First-principles data

crystal	symmetry	system	method	remark	result
3C-gallium(III) phosphide	-	substitutional tin impurity at the phosphorus site (Sn_P)	HSE	not checked against measurements	highest stable charge 1 e; lowest stable charge -1 e
zinc-blende GeSi	-	interstitial iron atom (Fe_i)	HSE	a lower state may be missing; this method missed its lab check	highest stable charge 1 e; lowest stable charge 0.00 e
wurtzite zinc(II) oxide	-	substitutional nitrogen impurity at the oxygen site (N_O)	DD-RSH-CAM	this method missed its lab check	highest stable charge 1 e; lowest stable charge -1 e
ZrO2	Pca21	interstitial H	DD-RSH-CAM	a lower state may be missing; this method missed its lab check	highest stable charge 1 e; lowest stable charge -1 e
wurtzite beryllia	P6_3mc	interstitial copper atom (Cu_i)	DD-RSH-CAM	a lower state may be missing; the carriers may be the host's own; a charge may not be stable; a further charge may be stable; this method missed its lab check	highest stable charge 3 e
2H-tungsten disulphide	-	substitutional hydrogen impurity at the sulfur site (H_S)	r²SCAN+rVV10 with HSE06 band edges	this method missed its lab check	highest stable charge 1 e; lowest stable charge -1 e
monoclinic hafnium dioxide	-	interstitial gold atom (Au_i)	r²SCAN with HSE06 band edges	a further charge may be stable; a lower state may be missing; the carriers may be the host's own	highest stable charge 3 e; lowest stable charge -1 e
YAG (yttrium aluminum garnet)	Ia-3d	substitutional nitrogen impurity at the oxygen site (N_O)	r²SCAN with HSE06 band edges	a further charge may be stable; a charge may not be stable; the carriers may be the host's own; this method missed its lab check	highest stable charge 5 e
HfSiO4	I41/amd	Sn on Si's site	r²SCAN with HSE06 band edges	-	highest stable charge 0.00 e; lowest stable charge -2 e
AsGeSe	Pnna	interstitial copper atom (Cu_i)	r²SCAN+rVV10 with HSE06 band edges	a lower state may be missing; a further charge may be stable	highest stable charge 1 e; lowest stable charge -1 e
cubic indium(III) arsenide	F-43m	substitutional molybdenum impurity at the indium site (Mo_In)	DD-RSH-CAM	a further charge may be stable; this method missed its lab check	highest stable charge 1 e; lowest stable charge 0.00 e
rutile titania	-	substitutional hydrogen impurity at the oxygen site (H_O)	HSE	a further charge may be stable; this method missed its lab check	highest stable charge 1 e; lowest stable charge 0.00 e
zinc-blende silicon carbide	-	substitutional zinc impurity at the carbon site (Zn_C)	DD-RSH-CAM	a further charge may be stable	highest stable charge 4 e
tantalum(V) nitride (Ta3N5)	Cmcm	interstitial cobalt atom (Co_i)	HSE	a lower state may be missing; a further charge may be stable; this method missed its lab check	highest stable charge 2 e; lowest stable charge 0.00 e
hexagonal La2O3	P-3m1	Mo on La's site	HSE	the carriers may be the host's own; a charge may not be stable	highest stable charge 4 e
HZO (HfZrO4)	P2_1	substitutional carbon impurity at the hafnium site (C_Hf), ordered alloy	r²SCAN with HSE06 band edges	the carriers may be the host's own; a charge may not be stable; a further charge may be stable	highest stable charge 4 e